LiGdPtGe2 (I-4m2); r2SCAN (remark: without LO-TO splitting); highest zone-center phonon 418 cm⁻¹
TaReSi (P-62m); BEEF-vdW; volume 15 Å³ per atom
YSc2InN4 (P4mm), +2.25% biaxial strain in the (001) plane, other dimensions held; vdW-DF2; calculated smallest direct gap 0.530 eV
ordered Hf0.2Ti0.8S0.8Se1.2 (P3m1), -1.2% uniaxial strain along [1-100]; v2-sregTM; density of states within about 0.4 eV of the Fermi level 0.312 states/eV per atom